Simulation summary

Compound  Space group  System  Functional  Result
Bi2InO4F  C2/m  +1.6% biaxial strain in the (001) plane, other dimensions held  DFT-HSE06  calculated band gap 3.3 eV
WY2  I4/mmm  2 GPa  HSE03  volume 26 Å³ per atom
Ti2WZr2C5  R3m  +2% [0001] uniaxial strain, lateral dimensions fixed  revTPSS  calculated band gap 0.0 eV
TiMoGe  Pnma  +2% uniaxial strain along [010], other dimensions held  TASK  density of states within about 0.4 eV of the Fermi level 0.464 states/eV per atom